First-principles data

Calculations on a film with its surfaces parallel to the (0001) planes of Tl (approx. thickness 14 Å, Cd instead of the outermost Tl) with PBE yield a work function Φ of 3.8 eV.
Calculations on In substituting for Sn in 1T-SnSe2 (P-3m1) (1 in 9) with LDA (VWN) (remark: doubtful) yield a total magnetization of the cell of 0.427 Bohr magnetons and a max. atomic spin moment ms of 0.055 Bohr magnetons.
With rVV10, we obtain for rhombohedral W-Mo compound W3Mo4 (R3m, rhombohedral) (remark: doubtful) a density of electronic states g(E) within roughly 0.4 eV on either side of the Fermi level of 0.563 states/eV per atom.
Calculations on a film with its surfaces parallel to the (001) planes of lutetium sulfide LuS (~11 Å thick) with PBE yield a density of electronic states g(E) within roughly 0.2 eV on either side of the Fermi level of 0.495 states/eV per atom.
With PBE, we obtain for the (100) face of orthorhombic Nb2CN (Imm2, orthorhombic) (6.0 Å thick film) an average distance from each atom to its closest neighbor of 2.114 Å, a height difference between the highest and lowest nuclei in the film of 4.273 Å and a shortest interatomic distance d_min of 2.026 Å.
Calculations on monoclinic Al4AsP2Sb (Cm, monoclinic) with GFN1-xTB (tight binding) yield a bulk modulus K of 65 GPa.
With r2SCAN, we obtain for the (010) face of orthorhombic tantalum tungsten oxide TaWO4 (Cmmm, orthorhombic) (10.6 Å thick film) a surface energy of 1.7 J m-2.
Calculations on trigonal GaInSeTe (P3m1, trigonal) with PBE+D3(BJ) yield a lattice constant a of 4.049 Å, a c of 16.72 Å, a density of 5.474 g cm⁻³, an average distance from each atom to its closest neighbor of 2.642 Å and a mean interlayer distance of 8.358 Å.
With r2SCAN+rVV10, we obtain for a 2D slab of monoclinic SnNbS2Se2 (Pm, monoclinic) (1L nanosheet) (remark: doubtful: it includes the strain energy of another functional's geometry) a formation energy per atom of -0.7 eV per atom.
Calculations on triclinic ordered Hf0.5Ti0.5Si2 (P-1, triclinic) with PBE yield a density of electronic states g(E) within roughly 0.4 eV on either side of the Fermi level of 0.281 states/eV per atom.
Calculations on the (100) face of monoclinic Fe-Co compound Fe2Co5 (C2/m, monoclinic) (3.9 Å thick film) with PBE yield an average distance from each atom to its closest neighbor of 2.387 Å, a height difference between the highest and lowest nuclei in the film of 2.886 Å and a shortest interatomic distance d_min of 2.371 Å.
With PBE, we obtain for the (110) surface of thortveitite-type Mg2As2O7 (C2/m) (5.1 Å film) (remark: doubtful: it includes the strain energy of another functional's geometry) a surface energy of 0.5 J m-2.